| crystal | space group | functional | N(E) within ~0.4 eV of E_F [states/eV per atom] | G_H [GPa] | aggregate Young's modulus Y (VRH) [GPa] | maximum zone-centre phonon frequency ω_max of the modelled cell [cm^-1] | ν_VRH | longitudinal sound speed in the polycrystalline material [km/s] |
|---|---|---|---|---|---|---|---|---|
| Al₃NiPt₄ intermetallic | I4/mmm, tetragonal | DFT (PBEsol) | 0.415 | 85.51 | 227.2 | 353.8 | 0.329 | 4.917 |